Computed values

Hf4Al11Si [Pmmm] / r2SCAN meta-GGA / average Bader charge of Hf: 0.76 e / average Bader charge of Al: -0.13 e / average Bader charge of Si: -1.62 e
LaMg9Al3 [C2/m] / r2SCAN meta-GGA / Im ε_inter at ħω = 3 eV: 9.1 / Im ε_inter at ħω = 5 eV: 2.2
Mg2Au4Zn3 [C2/m] / r2SCAN meta-GGA / lightness (L*): 91 / redness (a*): 0.00 / b* value: 3 / CIELAB chroma C*: 3
BaMg2Zn2Sn2 [R-3m] / r2SCAN meta-GGA (remark: metallic, and in good metals electrons carry most of the heat) / ratio of bulk to shear moduli (K/G): 1.82 / longitudinal elastic wave velocity (v_l): 3.73 km/s / transverse acoustic velocity: 2.10 km/s / average sound velocity: 2.34 km/s / Debye temperature θ_D: 238 K / κ_L,min: 0.52 W/m·K
Pd6S [P-31c] / r2SCAN meta-GGA / ħω_p (intraband, unscreened): 3.39 eV / minimum unscreened ħω_p over polarizations: 3.05 eV / −Re(ε)/Im(ε) at a wavelength of 633 nm: 0.25 / solar-weighted absorptance of an optically thick sample: 40 % / VLT (10 nm film): 26 % / width of the photon-energy range with hyperbolic dispersion: 0.00 eV
LaNbIr2Al [I-4m2] / r2SCAN meta-GGA / bulk modulus B_0: 155 GPa
Ti5IrPt4 [P4/mmm] / r2SCAN meta-GGA / volume: 15.3 Å^3/atom
SrFe4Ge6 [I-42m] / r2SCAN meta-GGA / average Bader charge of Sr: 1.31 e / average Bader charge of Fe: 0.01 e / average Bader charge of Ge: -0.23 e